Calculated properties

Calculations on the (001) surface of Li2LaTa2O7 [I4/mmm] with r²SCAN yield a specific surface energy of 0.87 J/m².
With HSE06, we obtain for O5Sc2Si [P21/c, #14] a calculated band gap of 5.98 eV.
Calculations on La4N4OSr [I4, #79] (wavelength: 193, thickness: 1000, diameter: 30, bias: 2, gap: HSE06, bands: semilocal) with AMSET (on r²SCAN's bands) yield a μn (photodiode) of 79.6 cm²/(V s) and a μh (photodiode) of 24.4 cm²/(V s).
With r²SCAN+U, we obtain for Cu2Fe2Ge4O13 [P21/m, #11] a total magnetic moment per atom of 0.00 μ_B/atom.
With HSE06, with r²SCAN's spin-orbit correction, we obtain for Ag6O7Si2 [P2/c, #13] a calculated photodiode band gap of 1.59 eV.
Calculations on InO4Ru [P2/c, #13] with r²SCAN yield a B0 of 188 GPa.
Calculations on SiSnTe3 [P-31m, #162] with r²SCAN+rVV10 yield a density ρ of 5.59 g/cc, a decomposition energy ΔEd (compound minus competing phases) of -25 meV atom⁻¹, a cohesion energy of 3.35 eV per atom and a DOS at EF of 0.40 per eV per atom.
Calculations on BaSe3 [Aea2, #41] with Kwant, on bands from HSE06 with spin-orbit coupling yield a forward peak current density of the tunnel junction of -0.05 log₁₀ of A/cm², a tunnelling resistance at zero bias of -1.9 log₁₀ of Ω cm² and a tunneling current density at 0.3 V reverse bias of 2.9 log₁₀ of A/cm².
Calculations on NpO6Sr3 [R-3, #148] (temperature: 300) with r²SCAN (remark: without scattering by spins) yield a largest eigenvalue of κ_lat (r2SCAN, phonon BTE, T = 300 K) of 6.39 W m-1 K-1, an isotopically pure average lattice thermal conductivity at 300 K (r2SCAN, BTE) of 6.13 W m-1 K-1, a r2SCAN phonon thermal conductivity in the a direction at 300 K from Boltzmann transport theory of 6.39 W m-1 K-1, a lattice thermal conductivity along the b axis at 300 K (BTE, r2SCAN) of 6.39 W m-1 K-1 and a phonon thermal conductivity along the c axis at 300 K from r2SCAN Boltzmann transport calculations of 5.61 W m-1 K-1.
Calculations on Bi2Rb5Sb2 [C2/m, #12] with r²SCAN+rVV10 yield a net transport spin polarization along the majority-spin direction of 0.00 %, a square root of the Fermi-surface average of v_F² of 2.78 10⁵ m/s, an ωp,min over all directions of 0.33 eV, a resistivity–MFP product of 123.0 10⁻¹⁶ Ω m², a best-axis ρλ product of 48.9 10⁻¹⁶ Ω m² and a plasma frequency along the a axis of 0.43 eV.
Calculations on Hf2PdSb3 [P-4m2, #115] with Ziman's formula (on r²SCAN's electron-phonon coupling, with PBEsol's spin-orbit correction) yield a relative increase in electron-phonon resistivity with temperature at 300 K in r²SCAN (spin-orbit correction included, if any) of 0.346 % per K.
With r²SCAN, we obtain for AuPb2Rb [Cmcm, #63] a density ρ of 8.89 g/cc, a decomposition energy ΔEd (compound minus competing phases) of -11 meV atom⁻¹, a cohesion energy of 2.75 eV per atom and a DOS at EF of 0.28 per eV per atom.
With r²SCAN+rVV10, we obtain for Cu2In2S5Zn [Cm, #8] a G of 28 GPa and a modulus of elasticity in tension of 74 GPa.
With r²SCAN+rVV10, with independent particles, we obtain for gray As a thin-film extinction coefficient (k) at λ = 248 nm of 2.94 and a thin-film refractive index (n) at λ = 248 nm of 1.55.
With r²SCAN, we obtain for GaNdO3 [P63cm, #185] a density ρ of 6.44 g/cc and a decomposition energy ΔEd (compound minus competing phases) of 104 meV atom⁻¹. Measurements on GaNdO3 (orthorhombic, Pnma) find a density of 7.57 g/cm³ (single crystal).
Calculations on Ca2O16Zr7 [R-3, #148] with r²SCAN yield a formation enthalpy of -3.69 eV per atom.
With Boltzmann equation in the hybrid HSE06, we obtain for CoFe4O8Zn [R3m, #160] (temperature: 300) a mean ratio of phonon linewidth to phonon frequency at 300 K from the Boltzmann equation with HSE06 force constants of 2.48 % and a relative coherence contribution to the lattice thermal conductivity at 300 K (BTE, HSE06) of 3.79 %.
With r²SCAN, we obtain for CaPtCd2 [Pnma] a total magnetic moment per atom of 0.00 μ_B/atom.
Calculations on BaLa2O4 [Cmce, #64] with HSE06 yield a total magnetic moment per atom of 0.00 μ_B/atom.
With r²SCAN+rVV10, we obtain for the (001) surface of YSbTe [Pnma] a specific surface energy of 0.82 J/m².
Calculations on GdAlO3 perovskite [Pnma] with PBEsol, on the structure from r²SCAN, of the electrons alone, at long wavelengths yield a PBEsol refractive index of 2.147 and an optical birefringence from the PBEsol functional of 0.033.
With r²SCAN+rVV10, we obtain for the (110) surface of Ba4P2O [Cmce] a specific surface energy of 0.67 J/m².
Calculations on Chevrel-phase Mo6S8Y [R-3, #148] with G0W0@r²SCAN yield a quasiparticle band narrowing at the Fermi energy (G₀W₀ on top of r²SCAN) of 1 %, an occupied band width W_occ (G0W0 starting from r²SCAN) of 6.53 eV and a Z(EF) from r2SCAN-based G0W0 of 0.675.
With derived from AMSET without the carriers' screening of phonons (r²SCAN's bands fitted to HSE06's, with spin-orbit coupling), and from the phonons' Boltzmann equation (r²SCAN+rVV10), we obtain for Bi2TeS2 [R-3m] (temperature: 300) a maximum n-type thermoelectric figure of merit at 600 K (κL scaled from 300 K) of 0.251.
With r²SCAN's bands fitted to HSE06's (with spin-orbit coupling), we obtain for BaCu2Se4Sn [Ama2, #40] an input bandgap (HSE06+SOC) of 1.50 eV.
Calculations on Al2O12Sn4 [P-1, #2] with r²SCAN+rVV10 yield a volume of 14.2 Å³/atom.
Calculations on KSe8Ti4 [R-3m, #166] with Meep, on r²SCAN+rVV10 yield a wire grid polarizer contrast ratio at 365 nm of 13.0 dB and a 365 nm transmittance as a wire-grid polarizer of 76 %.
Calculations on O6Sc2W [P42/mnm, #136] with r²SCAN yield a largest eigenvalue of κ_lat (r2SCAN, phonon BTE, T = 300 K) of 10.43 W m-1 K-1.
Calculations on chalcopyrite CuGaS2 (temperature: 600, bands: hse06, carriers: electrons, doping: 19) with AMSET without the carriers' screening of phonons (r²SCAN's bands fitted to HSE06's, with spin-orbit coupling) yield an electron mobility at 600 K (AMSET) of 155 cm²/(V s), an AMSET electron mobility along the second-best axis at 600 K of 152 cm²/(V s), a POP share of the total electron scattering rate at 600 K (pure crystal) of 92 %, a Fröhlich scattering rate for electrons in the pristine material at 600 K of 46.2 per ps, an AMSET-calculated mobility at 600 K for an electron concentration of 10¹⁹ cm⁻³ of 101 cm²/(V s) and an electron conductivity σn at 600 K (10¹⁹ electrons/cm³, AMSET) of 162 S/cm.
With r²SCAN+rVV10, we obtain for Cd5OS4 [I-4, #82] a formation enthalpy of -0.85 eV per atom.
Calculations on O8S2Sn [C2/c, #15] with a fit to the RPA's screening (on r²SCAN's bands) yield a reciprocal screening length of 1.39 Å⁻¹.
Calculations on KO8ScW2 [C2/m, #12] with HSE06 yield a calculated smallest direct band-gap energy Eg,dir of 4.82 eV, a calculated E_gap with SO coupling of 4.77 eV, a density ρ of 6.50 g/cc and a decomposition energy ΔEd (compound minus competing phases) of 85 meV atom⁻¹.